Computed values

ScGe2NbO6 (Amm2) by MACE-MPA-0 (machine-learned potential) => compression modulus 77 GPa
In3P2As (C222_1) by PET-OMat-S (machine-learned potential) => compression modulus 54 GPa
NaZnP (P6_3mc) by DFT-PBEsol => compression modulus 42 GPa
spinel CdY2Se4 by PET-OMat-S (machine-learned potential) => compression modulus 51 GPa
bcc niobium by DFT-PBEsol => compression modulus 187 GPa [measured: bulk modulus 170.3 GPa (bcc, polycrystal, 298 K)]
TiNiAl2 (Fm-3m) by MACE-MPA-0 (machine-learned potential) => compression modulus 150 GPa
VTi3Si3Ge (Pm) by PET-OMAD-S (machine-learned potential) => compression modulus 131 GPa
tungsten ditelluride (R3m) by DFT (LDA) => compression modulus 53 GPa
WZ indium phosphide by GFN1-xTB (tight binding) => compression modulus 68 GPa [measured: InP (F-43m): bulk modulus 72.7 GPa]
CsRbCl2 (P-3m1) by DFT-PBE => compression modulus 13 GPa
Th2SbO2I (P4mm) by DFT-PBEsol => compression modulus 77 GPa
Cu2AlGaO4 (P-3m1) by DFT-PBE => compression modulus 159 GPa
In3AlP3Sb (Amm2) by DFT-PBE => compression modulus 56 GPa
zinc-blende beryllium oxide by DFT-PBEsol => compression modulus 217 GPa [measured: BeO (wurtzite, P63mc): bulk modulus 212 GPa (K' fixed at 4)]
LiInF4 (R-3m) by PET-MAD-S 1.6+D3(BJ) (machine-learned potential) => compression modulus 73 GPa
beta-magnesium chloride by DFT (LDA) => compression modulus 27 GPa
SnN (Fm-3m) by MACE-MPA-0 (machine-learned potential) => compression modulus 155 GPa
HO (P4_12_12) by SevenNet-l3i5+D3(BJ) (machine-learned potential) => compression modulus 17 GPa [measured: bulk modulus 13.6 GPa (solid)]
Ti2N2IBr (Pmm2) by DFT (LDA) => compression modulus 62 GPa
HfTiCN (P4/mmm) by DFT-PBEsol => compression modulus 277 GPa
Zn2Cd4SeTe5 (Pmm2) by DFT-PBEsol => compression modulus 46 GPa
HfTi3S8 (P-4m2) by GFN1-xTB (tight binding) => compression modulus 90 GPa
h-MgO (P63/mmc) by PBE+D3(BJ) => compression modulus 131 GPa [measured: MgO (periclase, Fm-3m): bulk modulus 160 GPa (isothermal)]
Mn2STe (R-3m) by PET-OMat-S (machine-learned potential) (remark: not the ground state) => compression modulus 51 GPa
Ni2MnIn (P42/mmc) by SevenNet-0 (machine-learned potential) => compression modulus 130 GPa
MgZnO2 (P-4m2) by DFT-PBE => compression modulus 121 GPa
IrNi (P4/mmm), fixed CoNi cell by DFT (r2SCAN) => compression modulus 620 GPa
lithium aluminum telluride (R3m) by MACE-MPA-0 (machine-learned potential) => compression modulus 29 GPa
cadmium metastannate (R32) by SevenNet-l3i5 (machine-learned potential) => compression modulus 138 GPa [measured: CdSnO3 (phase not stated): bulk modulus 185 GPa]
TiHf2CN2 (P-3m1) by PET-OMat-S (machine-learned potential) => compression modulus 245 GPa
Al2PAs (P-4m2) by PET-MAD-S 1.6 (machine-learned potential) => compression modulus 73 GPa
Sr6PbSnO2 (P4/mmm) by MACE-MPA-0+D3(BJ) (machine-learned potential) => compression modulus 49 GPa